formula, space group, case, theory, remark, result
CaRhF6, R-3, "(0001) surface, ending in Ca over 3 F and, on the other side, ending in 3 F over Rh", r²SCAN, -, mean specific surface energy 0.61 J/m²; average isotropic surface stress (positive = tensile) -1.0 N/m
Mg0.371Cd0.629Se, #216, randomly mixed alloy, r2SCAN+rVV10, -, formation energy -0.99 eV/atom
PtGe2, Pnnm, "(101) surface, ending in Ge over Pt", r²SCAN, -, electron work function 4.71 eV
triclinic Ca2TiSnSi2O10, #2, aluminum dopant on a titanium site, HSE, -, (+/0) thermodynamic transition level above the valence band edge 1.04 eV; (+/0) thermodynamic transition level below the conduction band edge 4.01 eV; (0/-) thermodynamic transition level above the valence band edge 1.33 eV; (0/-) thermodynamic transition level below the conduction band edge 3.72 eV
triclinic K3Ge(OH)S3·H2O, #2, "cobalt dopant on a germanium site, host decomposition products as atomic reservoirs", r2SCAN with HSE06 band edges, -, "formation energy (charge +2, Fermi level at VBM) 2.05 eV; formation energy (charge +1, Fermi level at VBM) 1.29 eV; formation energy (charge 0, Fermi level at VBM) 1.97 eV; formation energy (charge -1, Fermi level at VBM) 3.78 eV; formation energy (charge -2, Fermi level at VBM) 6.91 eV; formation energy (charge -3, Fermi level at VBM) 11.39 eV"
γ-TeO2, P212121, "S on O's site, site 4a at 0.17 0.25 0.22, in the growth that favours it most", r2SCAN with HSE06 band edges, further charges may be stable, "formation energy (charge +3, Fermi level at VBM) -2.06 eV; formation energy (charge +2, Fermi level at VBM) -1.00 eV; formation energy (charge 0, Fermi level at VBM) 1.75 eV"
monoclinic Bi2WO4(TeO3)2, #15, cobalt dopant on a tellurium site, r2SCAN+rVV10 with HSE06 band edges, further charges may be stable, number of unpaired spins in charge state +1 4; number of unpaired spins in charge state 0 5; number of unpaired spins in charge state -1 4; number of unpaired spins in charge state -2 3
tetragonal HoMn2Ge2 (001), #139, "outermost layer Ge, subsurface 2 Mn", r²SCAN, -, electron work function 4.90 eV
scheelite-type YVO4, I41/a, "(112) surface, ending in O over O", r²SCAN, -, occupied surface-state energy referenced to the valence band top 0.28 eV; direction-averaged surface stress (tensile positive) 1.0 N/m
Ta4AlC3 MAX phase, -, -, r²SCAN, -, shortest Ta–C distance 2.16 Å; shortest Ta–Al distance 2.87 Å
normal spinel magnesium indium oxide (100), -, "outermost layer half a plane of Mg, subsurface In2O4, from the bulk band edges", r²SCAN, -, CBM depth below vacuum 3.74 eV
monoclinic Bi2AsS2 (100), #12, "outermost layer Bi, subsurface S and As, from the bulk band edges", r2SCAN+rVV10, -, CBM depth below vacuum 4.47 eV
orthorhombic BaYCuTe2Se, #63, nitrogen dopant on a tellurium site, r2SCAN+rVV10 with HSE06 band edges, further charges may be stable, (0/-) thermodynamic transition level above the valence band edge 0.20 eV; (0/-) thermodynamic transition level below the conduction band edge 1.07 eV
AgGaGeS4, I-4, Si on Ga's site, HSE, -, (+/-) thermodynamic transition level above the valence band edge 2.33 eV; (+/-) thermodynamic transition level below the conduction band edge 0.74 eV
1T-LiTiS2, P-3m1, "(10-10) surface, ending in S over LiTi", r²SCAN, -, sphere-integrated magnetic moment of the topmost titanium atoms 0.23 μ_B
HgBeS2, Pna21, "S vacancy, site 4a at 0.11 0.16 0.6, in the growth that favours it most", r2SCAN with HSE06 band edges, further charges may be stable, "formation energy (charge +2, Fermi level at VBM) -0.69 eV; formation energy (charge +1, Fermi level at VBM) 0.90 eV; formation energy (charge 0, Fermi level at VBM) 1.44 eV; formation energy (charge -1, Fermi level at VBM) 3.96 eV; formation energy (charge -2, Fermi level at VBM) 6.35 eV"
hexagonal boron nitride, -, phosphorus dopant on a nitrogen site, HSE, -, (+/0) thermodynamic transition level above the valence band edge 0.49 eV; (+/0) thermodynamic transition level below the conduction band edge 5.03 eV; (0/-) thermodynamic transition level above the valence band edge 4.90 eV; (0/-) thermodynamic transition level below the conduction band edge 0.62 eV; (-/2-) thermodynamic transition level above the valence band edge 5.50 eV; (-/2-) thermodynamic transition level below the conduction band edge 0.02 eV
Sr2GaTaO6, I4/m, "(101) surface, ending in half a plane of Ga over O", r²SCAN, -, outward relaxation of surface Ga atoms relative to the slab center -0.65 Å
monoclinic CsUO2(SeO3)Cl (010), #14, "outermost layer Cl, subsurface O, O, USe, 2 O and O", r²SCAN, -, occupied surface-state energy referenced to the valence band top 1.01 eV; direction-averaged surface stress (tensile positive) -0.2 N/m
AgCu2PSe4, I-42m, self-trapped hole, r²SCAN, no self-trapped carrier was found, energy gain upon self-trapping 0.00 eV
orthorhombic BaB2Se4, #66, barium self-interstitial, r2SCAN+rVV10 with HSE06 band edges, further charges may be stable, (2+/+) thermodynamic transition level above the valence band edge 1.60 eV; (2+/+) thermodynamic transition level below the conduction band edge 0.94 eV
pyrochlore yttrium pyrogermanate, #227, "magnesium dopant on an yttrium site, in the growth environment that most promotes this defect", r2SCAN with HSE06 band edges, further charges may be stable, formation energy (EF = Eg/2) 0.12 eV
CuInHfS4, Imma, Hf vacancy, r2SCAN with HSE06 band edges, further charges may be stable, number of unpaired spins in charge state +2 0.00; number of unpaired spins in charge state +1 1; number of unpaired spins in charge state 0 0.00; number of unpaired spins in charge state -2 0.00; number of unpaired spins in charge state -4 0.00
monoclinic sodium hydroxide (11-1), #11, "outermost layer O, subsurface NaH", r2SCAN+rVV10, -, outward relaxation of surface O atoms relative to the slab center -0.04 Å
tetragonal In2AsP, #122, phosphorus-on-indium antisite, r2SCAN+rVV10 with HSE06 band edges, -, (2+/+) thermodynamic transition level above the valence band edge 0.62 eV; (2+/+) thermodynamic transition level below the conduction band edge 0.28 eV; (+/0) thermodynamic transition level above the valence band edge 0.78 eV; (+/0) thermodynamic transition level below the conduction band edge 0.13 eV
hexagonal Zr3Al3C5, #194, V at infinite dilution, r²SCAN, it replaces Al; with a chemical potential of -0.5 eV for the replaced atom, solution enthalpy referenced to the pure solute element 0.00 eV
NaLa2OsO6, P21/c, "(010) surface, ending in O over O", r²SCAN, -, occupied surface-state energy referenced to the valence band top 0.38 eV; direction-averaged surface stress (tensile positive) -0.2 N/m
zinc blende SiGe, -, "complex formed by a phosphorus dopant on a germanium site and a germanium vacancy, ordered mixed crystal", HSE, P_Ge–v_Ge(+1) can rearrange into a lower defect; P_Ge–v_Ge can rearrange into a lower defect, magnetic moment (q = +1) 0 μ_B
LaAgIn2, Cmcm, "(001) surface, ending in LaAg over In and, on the other side, ending in In over In", r²SCAN, -, mean specific surface energy 0.95 J/m²; average isotropic surface stress (positive = tensile) 0.4 N/m
orthorhombic LaNi4Rh (110), #65, "outermost layer half a plane of LaNi, subsurface Ni", r²SCAN, -, direction-averaged surface stress (tensile positive) 1.9 N/m
β-gallium(III) oxide, #12, complex formed by a lithium dopant on a gallium site and a hydrogen interstitial defect, HSE, the host may rearrange around Li_Ga–H_i(+2), complex binding energy for Fermi level at the host's own trapped hole's level (> 0 is attractive) 0.42 eV
Ga4AlSb5, R3m, "Ga on Al's site, in the growth that favours it most", r2SCAN+rVV10 with HSE06 band edges, -, formation energy (EF = Eg/2) -0.02 eV